Simulation summary

formula & space group & method & elastic Debye temperature [K] \\
\hline
ordered Si0.5Ge0.5 & P-6m2 & r2SCAN meta-GGA & 467.6 \\
Pt2LiZn & P4/mmm & DFT (PBE) & 274.7 \\
InGa5As6 & P3m1 & r2SCAN meta-GGA & 324.7 \\
ordered InGa0.5Al0.5O3 & R3 & DFT (PBEsol) & 547.8 \\